DFT results

According to G0W0 from PBEsol, Fe3Ni [P4/mmm, #123] has an inelastic mean free path of electrons at 2 eV by G0W0 from PBEsol of 0.8 nm, a lifetime of holes at 2 eV by G0W0 from PBEsol of 2.8 fs and a ratio of majority to minority electrons' paths at 2 eV by G0W0 from PBEsol of 28.3.